According to DFT (r2SCAN), C15 PuNi2 has an average DOS within approximately ±0.2 eV of the Fermi level of 1.351 states/eV per atom, a spin polarization near the Fermi level of 68.00 % and a largest on-site spin moment of 5.205 μ_B. According to rSCAN, Sn3Ge5 (R3m) has an average DOS within approximately ±0.2 eV of the Fermi level of 0.090 states/eV per atom.